First-principles data

compound	symmetry	method	result
Ti2NbC	C2/m	r²SCAN	reflectivity for light of wavelength 450 nm 51 %; reflectivity for light of wavelength 550 nm 49 %; reflectivity for light of wavelength 633 nm 52 %; reflectivity for light of wavelength 650 nm 52 %
Au<sub>2</sub>AgNi	No. 123	r²SCAN	Im ε<sub>inter</sub> at ħω = 3 eV 9.1; Im ε<sub>inter</sub> at ħω = 5 eV 5.0
Co<sub>4</sub>MgB<sub>4</sub>	No. 137	r²SCAN	g(E<sub>F</sub>) 0.35 per eV per atom
MnCr<sub>8</sub>	No. 139	r²SCAN	g(E<sub>F</sub>) 0.37 per eV per atom